First-principles data

tetragonal YGeS [P4/nmm, #129], (100) surface plane, 11.2 Å thick | PBEsol | work function: 4.13 eV
In3Ga3P5As [Pm], neutral P vacancy (site 3 of 5), 24-atom cell | r²SCAN | mean outward shift of the defect site's first shell of neighbours: -0.079 Å | largest shift of a host atom: 0.626 Å
orthorhombic ordered Sn0.0625Si0.4375Ge0.5 [Pmm2, #25], Pb_{Si} defect (site 4 of 5), 1 out of 14 | BLYP | calculated widest gap near the Fermi level: 0.290 eV | calculated gap between filled and empty levels: 0.290 eV
LaPdHg [P-62m], (10-10) surface, 13.4 Å film | r²SCAN | mean distance to the nearest neighbour: 2.900 Å | distance between the film's outermost nuclei: 11.62 Å | shortest distance between two atoms: 2.816 Å